DFT results

| compound | space group | case | functional | volume [Å³ per atom] |
|---|---|---|---|---|
| rhombohedral BiSb3Se4Te2 | #160 | - | PET-OMAD-S+D3(BJ) (machine-learned potential) | 26.8 |
| hexagonal HfN2W | #187 | -1% biaxial strain in the (10-10) plane | DFT-LDA | 10.4 |
| YScInN3 | P-3m1 | P-3m1 order with 0% unlike pairs | GGA-PBEsol | 12.7 |
| ZrTiS4 | I-4m2 | +2% biaxial strain in the (110) plane | PET-OMat-S (machine-learned potential) | 23.1 |
| orthorhombic AgNSe2 | #44 | - | r2SCAN+D3(BJ) | 20.0 |
| Ti2CdSi | Pmmm | - | r²SCAN | 16.4 |
| cubic CuZr | #221 | - | PET-OMat-S (machine-learned potential) | 17.4 |
| orthorhombic Mo2NbW | #35 | -3% uniaxial strain along [100] | PET-OMat-S (machine-learned potential) | 16.2 |
| NaLaTi2O6 | I-42m | -2.25% uniaxial strain along [001] | GGA-PBEsol | 11.3 |
| trigonal BCNb4Te2 | #164 | - | SevenNet-0 (machine-learned potential) | 16.8 |
| trigonal MoSTe | #164 | +3% biaxial strain in the (0001) plane | PBE+D3(BJ) | 21.5 |
| tetragonal CdHgSe2 | #115 | - | GGA-PBE | 30.2 |